First-principles data

Within G0W0@HSE06, ordered Cs0.5Rb0.5H (R-3m, rhombohedral) (start: HSE06) is found to have a minimum direct energy gap Eg from HSE06-based G₀W₀ of 5.27 eV and a G0W0 offset of the lowest direct gap above the band gap (HSE06 starting point) of 0.05 eV. Within G0W0@HSE06, Cs3Au3Sb2 (R-3m, rhombohedral) (start: HSE06) is found to have a minimum direct energy gap Eg from HSE06-based G₀W₀ of 2.22 eV and a G0W0 offset of the lowest direct gap above the band gap (HSE06 starting point) of 0.03 eV. Within G0W0@HSE06, CsAuS (Cmcm, orthorhombic) is found to have a minimum direct energy gap Eg from HSE06-based G₀W₀ of 3.92 eV and a G0W0 offset of the lowest direct gap above the band gap (HSE06 starting point) of 0.26 eV. KNH2 (P21/m) (start: HSE06) was studied in G0W0@HSE06, where its minimum direct energy gap Eg from HSE06-based G₀W₀ equals 5.45 eV and its G0W0 offset of the lowest direct gap above the band gap (HSE06 starting point) equals 0.00 eV. Rb2LiNbS4 (Fddd) (start: HSE06) was studied in G0W0@HSE06, where its minimum direct energy gap Eg from HSE06-based G₀W₀ equals 4.41 eV and its G0W0 offset of the lowest direct gap above the band gap (HSE06 starting point) equals 0.00 eV. K2PdClF3 (Amm2, orthorhombic) was studied in G0W0@HSE06, where its minimum direct energy gap Eg from HSE06-based G₀W₀ equals 5.54 eV and its G0W0 offset of the lowest direct gap above the band gap (HSE06 starting point) equals 0.11 eV. CdInAlTe4 (I-4, tetragonal) (start: HSE06) was studied in G0W0@HSE06, where its minimum direct energy gap Eg from HSE06-based G₀W₀ equals 2.58 eV and its G0W0 offset of the lowest direct gap above the band gap (HSE06 starting point) equals 0.00 eV. Cs2PbO2 (P-1, triclinic) was studied in G0W0@HSE06, where its minimum direct energy gap Eg from HSE06-based G₀W₀ equals 3.68 eV and its G0W0 offset of the lowest direct gap above the band gap (HSE06 starting point) equals 0.00 eV. Within G0W0@HSE06, Li2SrAs2 (I4/mmm, tetragonal) (start: HSE06) is found to have a minimum direct energy gap Eg from HSE06-based G₀W₀ of 1.37 eV and a G0W0 offset of the lowest direct gap above the band gap (HSE06 starting point) of 0.71 eV. Within G0W0@HSE06, BaAgSF (P4/nmm, tetragonal) is found to have a minimum direct energy gap Eg from HSE06-based G₀W₀ of 3.08 eV and a G0W0 offset of the lowest direct gap above the band gap (HSE06 starting point) of 0.00 eV. Rb2PH2 (Cm, monoclinic) (start: HSE06) was studied in G0W0@HSE06, where its minimum direct energy gap Eg from HSE06-based G₀W₀ equals 3.15 eV and its G0W0 offset of the lowest direct gap above the band gap (HSE06 starting point) equals 0.00 eV. CsAgO (Cmcm, orthorhombic) was studied in G0W0@HSE06, where its minimum direct energy gap Eg from HSE06-based G₀W₀ equals 3.47 eV and its G0W0 offset of the lowest direct gap above the band gap (HSE06 starting point) equals 0.09 eV.